First-principles data

According to r2SCAN, an interstitial titanium atom in Al7BN8 (Cm, No. 8) (chemically ordered alloy) (remark: the guest may have taken a host atom's site) has a Bader charge of the Ti atom (defect charge +2) of 1.94 e and a Bader charge of the Ti atom (defect charge +1) of 1.71 e.
According to r2SCAN, an interstitial titanium atom in ordered In0.5Al0.5P (P-4m2, No. 115) (remark: this charge state isn't settled) has a Bader charge of the Ti atom (defect charge -1) of 0.90 e.